Computed values

Al6P4SbAs (#8) by PBE+D3(BJ) (remark: doubtful) → electron effective mass 0.32 electron masses
InAlAs2 (P1), Ti substituting for In (site 2 of 3), 1 in 6 by r2SCAN meta-GGA → net spin moment of the cell 1 μB, largest spin moment on one atom 0.833 μB
NbW3 (Cmmm), neutral W vacancy (8-fold site), 36-atom cell by DFT (PBEsol) → density of states within about 0.4 eV of the Fermi level 0.580 states/eV per atom
Cr4S3Se3 (R3), neutral Cr vacancy (site 2 of 4), 30-atom cell by r2SCAN meta-GGA (remark: doubtful: the moment doesn't fit the electron count, so bands are partly filled on this k-mesh) → net spin moment of the cell 1.035 μB, largest spin moment on one atom 2.998 μB
ordered InGa0.5Al0.5O3 (#187), zinc replacing aluminum (ZnAl), site fraction 1/4 by MACE-MPA-0 (machine-learned potential) → substitution energy 4.47 eV
K2AgVS4 (Fddd) by MS2 → electron effective mass 5.96 electron masses
ordered Mg0.25Cd0.25Zn0.5O (#38), (010) surface plane, thickness t = 8.0 Å by HSEsol → calculated band gap 0.60 eV
Hf2ZrCN2 (#156), neutral zirconium vacancy defect (VZr), calculated in a cell of 24 atoms by BLYP → density of states within about 0.4 eV of the Fermi level 0.160 states/eV per atom
ordered NiGe0.5Si0.5 (#31) by optB88-vdW (remark: doubtful: it includes the strain energy of another functional's geometry) → formation energy -0.30 eV per atom
TiRuGe (P4/nmm), (001) surface, 6.1 Å film by DFT (PBEsol) → work function 3.78 eV
WGeSi (#63), (001) surface plane, thickness t = 4.6 Å by r2SCAN meta-GGA → density of states within about 0.2 eV of the Fermi level 0.770 states/eV per atom
Zr2NiZnAl2 (#12), (010) surface plane, thickness t = 3.8 Å by DFT (PBEsol) → surface energy 1.83 J/m²